Simulation summary

crystal  space group  case  functional  result
RbCuS  P6$_3$/mmc, No. 194  -  DFT-r2SCAN  frequency of the lowest Γ-point optical mode (negative values denote imaginary frequencies) 61.38 cm⁻¹
GaAl$_2$B$_2$Sb$_5$  R3m, No. 160  -1.5% uniaxial strain along [0001], other dimensions held  DFT-r2SCAN  frequency of the lowest Γ-point optical mode (negative values denote imaginary frequencies) 38.78 cm⁻¹
ordered WSi$_{0.5}$Ge$_{1.5}$  C2, No. 5  -  MACE-MPA-0 (machine-learned potential)  frequency of the lowest Γ-point optical mode (negative values denote imaginary frequencies) 70.10 cm⁻¹
NaAlH$_4$  Cmcm, No. 63  -  r2SCAN+D3(BJ)  frequency of the lowest Γ-point optical mode (negative values denote imaginary frequencies) 45.79 cm⁻¹; ε$_∞$ (isotropic average) 2.731; directionally averaged long-wavelength refractive index 1.653
In$_2$Al$_3$P$_3$As$_2$  R3m, No. 160  -  DFT-PBEsol  frequency of the lowest Γ-point optical mode (negative values denote imaginary frequencies) 37.65 cm⁻¹; mean κ$_{lat}$ (T = 300 K) 18.72 W/(m K); phonon thermal conductivity κ$_{ph}$ in the plane normal to c at 300 K 23.53 W/(m K); orientation-averaged phonon thermal conductivity at 300 K for isotopically pure material 18.75 W/(m K)
C15 NbCr$_2$  Fd-3m, No. 227  -  MACE-MPA-0 (machine-learned potential)  frequency of the lowest Γ-point optical mode (negative values denote imaginary frequencies) 147.2 cm⁻¹
Ba$_3$Lu$_2$O$_7$  I4/mmm, No. 139  -  DFT-PBEsol  frequency of the lowest Γ-point optical mode (negative values denote imaginary frequencies) 52.39 cm⁻¹
Ba$_3$Lu$_2$O$_6$  I4/mmm, No. 139  -  DFT-r2SCAN  frequency of the lowest Γ-point optical mode (negative values denote imaginary frequencies) 53.71 cm⁻¹; ε$_∞$ (isotropic average) 3.924; directionally averaged long-wavelength refractive index 1.981; Δn (n$_e$ − n$_o$) 0.059
monoclinic Cu$_2$SiS$_3$  Cc, No. 9  +3% biaxial strain in the (001) plane  DFT-r2SCAN  frequency of the lowest Γ-point optical mode (negative values denote imaginary frequencies) 61.37 cm⁻¹; ε$_∞$ (isotropic average) 7.760; directionally averaged long-wavelength refractive index 2.786
Sr$_3$Hf$_3$Sb$_2$P$_4$  P-1, No. 2  -  DFT-HSE06  frequency of the lowest Γ-point optical mode (negative values denote imaginary frequencies) 71.30 cm⁻¹
MgAg$_2$SiTe$_4$  I-4, No. 82  -  DFT-HSE06  frequency of the lowest Γ-point optical mode (negative values denote imaginary frequencies) 29.16 cm⁻¹
NaSbW$_2$O$_8$  I-4, No. 82  -  DFT-r2SCAN  frequency of the lowest Γ-point optical mode (negative values denote imaginary frequencies) -115.1 cm⁻¹
chalcopyrite ZnGeAs$_2$  -  -  DFT-PBEsol  frequency of the lowest Γ-point optical mode (negative values denote imaginary frequencies) 66.42 cm⁻¹
SrPtZn  P6$_3$/mmc, No. 194  -  DFT-PBEsol  frequency of the lowest Γ-point optical mode (negative values denote imaginary frequencies) 56.34 cm⁻¹; basal-plane resistivity due to electron-phonon scattering at 300 K 8.499 μΩ·cm; ρ$_c$ (phonon-limited, 300 K) 16.61 μΩ·cm; total EPC strength λ 0.233; mean free path of electrons at 300 K 16.70 nm
KAlGeO4  I-4  -  DFT-PBEsol  frequency of the lowest Γ-point optical mode (negative values denote imaginary frequencies) 105.2 cm⁻¹; ε$_∞$ (isotropic average) 2.579; directionally averaged long-wavelength refractive index 1.606; Δn (n$_e$ − n$_o$) -0.007
Sr$_2$InO$_3$F  P4/nmm, No. 129  on the lattice of Ba2InO3F  HISS  frequency of the lowest Γ-point optical mode (negative values denote imaginary frequencies) -74.99 cm⁻¹